First-principles data

crystal & symmetry & system & functional & atomic volume [Å³ per atom] \\
\hline
tetragonal K2TaNbO6 & P4/mmm & - & DFT (LDA) & 12.4 \\
trigonal CdGeN2 & P3m1 & - & RPBE & 14.4 \\
monoclinic Hg5ZnSSe5 & Pm & - & Stillinger-Weber (force field) & 26.6 \\
orthorhombic MnFeNi2P2 & Pmn2_1 & -1% [100] uniaxial strain & DFT-PBE & 11.1 \\